formula & method & unrelaxed separation energy per unit area [J/m²] & monolayer–substrate separation [Å] & contact work function [eV] & ΔE$_{vac}$ on adding the sheet [eV] \\
\hline
Rh(100)–1L-MoSe$_2$ interface & r²SCAN+rVV10 & 1.50 & 2.30 & 5.20 & -0.553 \\